With r2SCAN + T-matrix and Boltzmann transport, we obtain for Pd incorporated on the Si sublattice (PdSi) in 4H-carborundum [P63mc, No. 186] (4H polytype, hexagonal (h) Si site, charge -1, 3 unpaired electrons, no free-carrier scattering, averaged over directions) (remark: this method missed its lab check on dopants that give free carriers; the defect's scattering is probably a little low; leaves out scattering by the defect's spin or reorientation) a defect concentration nd that lowers κL by 10% at 300 K of 1.4e+18 per cm³ and a defect concentration nd that lowers κL by 50% at 300 K of 4.7e+19 per cm³.